Simulation summary

crystal & system & functional & remark & ΔE of reaction with adsorbates at infinite separation [eV] \\
\hline
the reaction Ru(CO)4* → Ru(CO)3* + CO* on Ru(0001) precovered with 7.9 O per nm² & 1.02 nm² cell & r2SCAN+rVV10//rev-vdW-DF2 & this method puts whole depositions too far uphill & -0.12 \\
the reaction Mo(PhEt)* + O* → Mo* + cyclo[C(CH2CH3)(O)CHCHCHCHCH]* on Mo(110) & PhEt: ethylbenzene & optB88-vdW//rev-vdW-DF2 & this method puts whole depositions too far uphill & 1.81 \\